DFT results

CaAu3In3 (Pmmn) was studied in r²SCAN, where its ΔH_f equals -0.5 eV atom⁻¹. C8H6N2O4 (C2221) was studied in r2SCAN+rVV10, where its ΔH_f equals -0.3 eV atom⁻¹. Y10RuCd3 (P63/mmc) was studied in r²SCAN, where its ΔH_f equals -0.3 eV atom⁻¹. Within r²SCAN, La4AlSn3 (Pmm2) is found to have a ΔH_f of -0.8 eV atom⁻¹. C15H10CdO6 (P2/c, #13) was studied in r2SCAN+rVV10, where its ΔH_f equals -0.4 eV atom⁻¹. Ca6Ge2O (Fm-3m, #225) was studied in r²SCAN, where its ΔH_f equals -1.1 eV atom⁻¹. Within r2SCAN+rVV10, AgScTe2 (R-3m, #166) is found to have a ΔH_f of -0.9 eV atom⁻¹. Sr3ScSn12 (P4/mmm, #123) was studied in r²SCAN, where its ΔH_f equals -0.3 eV atom⁻¹. Within r²SCAN, Ca3AgIn3 (C2/m, #12) is found to have a ΔH_f of -0.5 eV atom⁻¹. CaCoPoO5 (C2/c) was studied in r2SCAN+U, where its ΔH_f equals -1.6 eV atom⁻¹. Ac2SeS2 (P-3m1, #164) was studied in r2SCAN+rVV10, where its ΔH_f equals -2.5 eV atom⁻¹. Within r²SCAN, Sr3Mg2Al9 (Immm) is found to have a ΔH_f of -0.2 eV atom⁻¹. Within r²SCAN, Ra2CdRuO6 (Fm-3m) is found to have a ΔH_f of -1.9 eV atom⁻¹. GdO(NO3) (Aem2, #39) was studied in r2SCAN+rVV10, where its ΔH_f equals -1.8 eV atom⁻¹. C12H12BN8O4PbRe (P-1, #2) was studied in r2SCAN+rVV10, where its ΔH_f equals -0.3 eV atom⁻¹. Within r²SCAN, SrCrNiAs2 (I-4m2, #119) is found to have a ΔH_f of -0.7 eV atom⁻¹. Within r²SCAN, ZrPdP (Pnma, #62) is found to have a ΔH_f of -1.2 eV atom⁻¹. Within r²SCAN, Ba2Au7Bi (P-4m2) is found to have a ΔH_f of -0.5 eV atom⁻¹. Rb2KCaCl5 (Immm) was studied in r2SCAN+rVV10, where its ΔH_f equals -2.4 eV atom⁻¹. Within r²SCAN, PdPt12Zn3 (P4/mmm) is found to have a ΔH_f of -0.3 eV atom⁻¹. La4InBi (C2/c) was studied in r²SCAN, where its ΔH_f equals -0.6 eV atom⁻¹. Within r²SCAN, Ra2CaPaO6 (C2/m, #12) is found to have a ΔH_f of -3.2 eV atom⁻¹. RaLaZnRuO6 (Cm, #8) was studied in r²SCAN, where its ΔH_f equals -2.3 eV atom⁻¹. Y2Rh4Ga5 (Fmmm, #69) was studied in r²SCAN, where its ΔH_f equals -0.8 eV atom⁻¹. Sr2PdP (P21/m, #11) was studied in r2SCAN+rVV10, where its ΔH_f equals -0.9 eV atom⁻¹. Hf2Ru3Ga2 (C2/m, #12) was studied in r²SCAN, where its ΔH_f equals -0.6 eV atom⁻¹. Within r2SCAN+rVV10, GdYC2I2 (Cm, #8) is found to have a ΔH_f of -1.1 eV atom⁻¹. Within r2SCAN+rVV10, C3H7FeN2O2S (P-1, #2) is found to have a ΔH_f of -0.2 eV atom⁻¹. NbBr5 (P-1, #2) was studied in r2SCAN+rVV10, where its ΔH_f equals -1.0 eV atom⁻¹. When NbBr5 (monoclinic) is measured, the formation enthalpy is -556 kJ/mol (298 K). Within r²SCAN, BaRh3Si2 (P6/mmm) is found to have a ΔH_f of -0.9 eV atom⁻¹. BaNiScSe3 (P-1, #2) was studied in r2SCAN+rVV10, where its ΔH_f equals -1.7 eV atom⁻¹. Hf6Co5Ir (Immm, #71) was studied in r²SCAN, where its ΔH_f equals -0.5 eV atom⁻¹.